RaAg<sub>2</sub>SnSe<sub>4</sub> in I222 / r²SCAN+SOC / calculated lowest direct band-gap energy E<sub>dir</sub>: 1.035 eV
CsMo<sub>3</sub>Te<sub>3</sub>, (10-10)-oriented film, ~9 Å thick, outermost Cs replaced by Na / LDA (remark: doubtful) / WF: 4.0 eV
LaRhSn3 in I4mm, (100) surface, 7.1 Å film / HSE (remark: doubtful) / DOS within ~0.2 eV of E<sub>F</sub>: 0.406 states/eV per atom
Al<sub>3</sub>PAs<sub>2</sub> in I-4m2 / r²SCAN / median energy of optical transitions: 4.993 eV
CaLa<sub>2</sub>YIn<sub>8</sub> in R3m / BLYP (remark: doubtful: it includes the strain energy of another functional's geometry) / CaY<sub>3</sub>In<sub>8</sub>–CaLa<sub>3</sub>In<sub>8</sub> mixing energy (R3m endmembers as reference): 6.603 meV atom⁻¹
Au<sub>2</sub>Bi<sub>3</sub> in P6<sub>3</sub>/mmc, neutral H<sub>i</sub>, 30-site supercell, μ_Au at the Au-rich limit / GGA-PBEsol / formation energy E<sub>f</sub>: 0.7 eV
Zr3Cr2N5 in C2/m / GGA-PBEsol / unit-cell parameter a: 10.00 Å / unit-cell parameter b: 3.134 Å / c: 7.632 Å / calculated density: 7.095 g/cm^3 / average nearest-neighbor distance ⟨d<sub>NN</sub>⟩: 2.123 Å / conventional unit cell angle β: 118.9 deg
Sr<sub>2</sub>Pd<sub>4</sub>ZnSi<sub>3</sub> in P-4m2 / revTPSS / DOS within ~0.4 eV of E<sub>F</sub>: 0.518 states/eV per atom
ilmenite-type ZnTiO3 in R-3, V substituting for Zn, 12.5% V / PBEsol+DMFT / largest long-lived d-shell local moment in the paramagnetic state: 2.903 μ_B / largest instantaneous d-shell magnetic moment: 3.005 μ_B
Sc<sub>4</sub>Pd<sub>2</sub>AuIn in R-3m / HSE (remark: doubtful: it includes the strain energy of another functional's geometry) / formation energy: -0.9 eV per atom
HfZr<sub>2</sub>STe<sub>5</sub> in Cm, two-dimensional (2D) nanosheet, 1 monolayer / TM / DOS within ~0.2 eV of E<sub>F</sub>: 0.227 states/eV per atom
Cs<sub>3</sub>Bi<sub>2</sub> in C2/c, Sn<sub>Bi</sub>, doped with 25% tin / GGA-PBEsol / DOS within ~0.4 eV of E<sub>F</sub>: 0.808 states/eV per atom
ordered Sc<sub>0.5</sub>Ga<sub>0.5</sub>N in R-3m, neutral V<sub>Sc</sub>, 28-site supercell / r²SCAN / average displacement of first-nearest-neighbor atoms away from the defect site: 0.103 Å / largest host-atom relaxation distance: 0.108 Å
ordered InAs<sub>0.5</sub>Sb<sub>0.5</sub> in I-42d, (110) slab, 8.9-Å-thick slab / HSE / ionization potential (IP): 5.1 eV
Ni<sub>3</sub>AgAl<sub>4</sub> in P4/mmm, (110) slab, 6.1-Å-thick slab / LDA (remark: doubtful: it includes the strain energy of another functional's geometry) / surface energy: 1.8 J/m²
AuAg in Imma, (001) slab, 16.2-Å-thick slab / r²SCAN / surface energy: 1.0 J/m²
In<sub>2</sub>Se in P-3m1 / HSE (remark: doubtful) / DOS within ~0.4 eV of E<sub>F</sub>: 0.219 states/eV per atom
MgZn<sub>2</sub>S<sub>3</sub> in I-4m2, (100) slab, 5.8-Å-thick slab / GGA-PBEsol / calculated lowest direct band-gap energy E<sub>dir</sub>: 2.510 eV
AlB2-type VB2 in P6/mmm, Al substituting for B, 1 in 16 / N12 / substitution energy: 4.6 eV
V3Ag2 in I4/mmm, Ti substituting for V (8-fold site), 1 in 15 / GGA-PBEsol / DOS within ~0.4 eV of E<sub>F</sub>: 0.839 states/eV per atom
Sr<sub>4</sub>Ni<sub>4</sub>SbAs<sub>3</sub>N<sub>2</sub> in P1 / r²SCAN+rVV10 / DOS within ~0.4 eV of E<sub>F</sub>: 0.578 states/eV per atom
NbCuSn in Pnma, (010) slab, 3.9-Å-thick slab / r²SCAN+D3(BJ)-ATM / surface energy: 1.7 J/m²
Zr2Sn in P4/nmm, (100) surface, 8.1 Å film / r²SCAN+rVV10 / DOS within ~0.2 eV of E<sub>F</sub>: 1.215 states/eV per atom
NbRuRhAl, (110)-oriented film, ~8 Å thick, outermost Al replaced by Cu / GGA-PBEsol / DOS within ~0.2 eV of E<sub>F</sub>: 0.737 states/eV per atom